{"compound": "Pb2SnTi3O9", "space_group": "No. 65", "method": "r2SCAN", "remark": "doubtful", "conduction-band effective mass [mₑ]": 0.71}
{"compound": "GaTaO4", "space_group": "Cmmm", "method": "LDA (VWN)", "conduction-band effective mass [mₑ]": 0.59}
{"compound": "Li2PbF6", "space_group": "No. 146", "method": "HSE06", "conduction-band effective mass [mₑ]": 1.03}
{"compound": "FeN3O3Br", "space_group": "No. 186", "system": "at 3 GPa", "method": "MGGAC", "remark": "doubtful", "conduction-band effective mass [mₑ]": 4.95}
{"compound": "Na5H4F", "space_group": "No. 166", "system": "+1% biaxial strain in the (0001) plane", "method": "PBEsol", "conduction-band effective mass [mₑ]": 0.50}
{"compound": "AlAsSiS", "space_group": "No. 156", "system": "-0.5% biaxial strain in the (0001) plane", "method": "rev-vdW-DF2", "conduction-band effective mass [mₑ]": 0.49}
{"compound": "C15H15N3O2", "space_group": "No. 2", "system": "at 2 GPa", "method": "r²SCAN+D3(BJ)", "conduction-band effective mass [mₑ]": 2.52}
{"compound": "InGeS3", "space_group": "No. 12", "system": "at 1 GPa", "method": "mBJ", "conduction-band effective mass [mₑ]": 0.37}